DFT results

We ran DFT-r2SCAN on (Si2O)≡Sb in place of (Si2O)≡Si• near the HfO2/Si(001) interface (d = 0.6 Å into Si, interface 2: lower Si(001)/HfO2) (remark: one site in one model; shallow levels aren't counted) and found that its stable charge q for E_V ≤ E_F ≤ E_C of Si is 0.00 e.

We ran DFT-HSE06 on interstitial O near the interface of HfO2/SiO2 on Si(001) (model 2) (3.2 Å into the amorphous HfO2 from interface 3, the second interface of SiO2 with HfO2, bonded to 1 Hf + 1 Si at charge -2) (remark: one site in one model; shallow levels aren't counted; includes a wider rearrangement of the stack; the defect moves or rebonds away from this site) and found that its stable charge q for E_V ≤ E_F ≤ E_C of Si is -2 e.

When a regular Si atom (as a self-trapping site) near the interface of SiO2 on Si(001) (model 3) (4-coordinated site (all O) in amorphous SiO2, 3.4 Å away from interface 2) is calculated with HISS (remark: one site in one model; shallow levels aren't counted), the stable charge q for E_V ≤ E_F ≤ E_C of Si is 0.00 e.

When an S-substituted N dangling bond (two Si neighbours) near the Si3N4/Si(001) interface (z = 0.4 Å into amorphous Si3N4, with z = 0 at interface 1) is calculated with DFT-HSE06 (remark: one site in one model; shallow levels aren't counted; its depth differs with its charge), the stable charge q for E_V ≤ E_F ≤ E_C of Si is 0.00 e.

When a Si dangling bond (backed by two N and one O) with As in place of the Si near the interface of Si4O5N2 on Si(001) (1.9 Å into the amorphous Si4O5N2 from interface 1) is calculated with TASK (remark: one site in one model; shallow levels aren't counted), the stable charge q for E_V ≤ E_F ≤ E_C of Si is 0.00 e.

When an O vacancy with added H near the interface of Hf0.5Zr0.5O2/SiO2 on Si(001) (0.1 Å into the amorphous SiO2 from interface 2, the first interface of SiO2 with Hf0.5Zr0.5O2) is calculated with HISS (remark: one site in one model; shallow levels aren't counted), the stable charge q for E_V ≤ E_F ≤ E_C of Si is 1 e.

We ran DFT-r2SCAN on the Si dangling bond backed by N_2O, with added H, in the interface region of Si2N2O on a Si(001) substrate (z = 3.4 Å into amorphous Si2N2O, with z = 0 at interface 2) (remark: one site in one model; shallow levels aren't counted; a lower structure may be missing; a form with H as a separate proton is probably lower) and found that its stable charge q for E_V ≤ E_F ≤ E_C of Si is 0.00 e.